DFT results

Crystal & Symmetry & Method & Magnetic moment [Bohr magnetons per atom] \\
\hline
Ba3InN & C2/m & DFT (r2SCAN) & 0.00 \\
AgNa$_{3}$Br$_{4}$ & Pm$\bar{3}$m, No. 221 & r²SCAN+rVV10 & 0.00 \\